According to PET-OMat-S (machine-learned potential), B7N2P5 [I-4m2, No. 119] has a mean atomic volume of 10.0 Å³/atom.
At the PET-OMat-S (machine-learned potential) level, WTaMoNi5 [Cm] shows a mean atomic volume of 12.9 Å³/atom.